DFT results

Task: estimate the r²SCAN+rVV10 result for an Ta(110) substrate with a pseudomorphic Os coating.
Answer: lower principal misfit strain (positive if stretched) (against its own hcp (0001)) -1.5 %, higher principal misfit strain (positive if stretched) (against its own hcp (0001)) 20.6 % and ε$_∥$ relative to bcc (110) at the same atomic volume (+ tensile, − compressive) 8.7 %